{"formula": "cubic platinum dialuminide", "sg": "Fm-3m, No. 225", "case": "vacancy-mediated Ga diffusion, on Al's site, paired with a vacancy of Al", "xc": "RPBE on r²SCAN geometries", "remark": "not checked against measurements; activation energies built on it missed their lab check", "3D migration barrier [eV]": 0.91, "energy of the highest solute–vacancy exchange transition state above the lowest-energy solute–vacancy pair [eV]": 0.76}
{"formula": "hexagonal germania", "case": "diffusion of interstitial In, path: the lowest for long-range travel along one line, charge +3", "xc": "PBEsol", "remark": "an unconfirmed saddle; not checked against measurements", "migration energy ΔEm [eV]": 0.43}
{"formula": "RhAl", "sg": "Pm-3m", "case": "Zn migration by the vacancy mechanism, on Rh's site, paired with a vacancy of Rh", "xc": "PBEsol on r²SCAN geometries", "remark": "not checked against measurements; an upper bound; activation energies built on it missed their lab check", "3D migration barrier [eV]": 3.51, "energy of the highest solute–vacancy exchange transition state above the lowest-energy solute–vacancy pair [eV]": 1.22}
{"formula": "hexagonal niobium diboride", "sg": "P6/mmm, No. 191", "case": "vacancy-mediated Cr diffusion, on Nb's site, paired with a vacancy of Nb", "xc": "optB86b-vdW on r²SCAN geometries", "remark": "not checked against measurements; activation energies built on it missed their lab check", "migration barrier within the (001) plane [eV]": 5.16, "upper-bound activation energy for migration in three dimensions [eV]": 8.11, "energy of the highest solute–vacancy exchange transition state above the lowest-energy solute–vacancy pair [eV]": 2.94}